When the gas-phase ligand exchange Hf(N(CH3)2)4 + AlCl3 → Hf(N(CH3)2)3Cl + Al(N(CH3)2)Cl2 is calculated with ωB97X-D3(BJ), the length of the new hafnium–chlorine bond in the first reaction product is 2.41 Å, the MBO of the newly formed Hf–Cl bond in product 1 is 1.01, the Hirshfeld atomic charge of hafnium in product 1 is 0.65 e, the Al-N distance (new bond, second product) is 1.75 Å, the BO_Mayer(Al–N) of the new bond in product 2 is 1.25 and the partial atomic charge of aluminum in the second product (Hirshfeld method) is 0.55 e.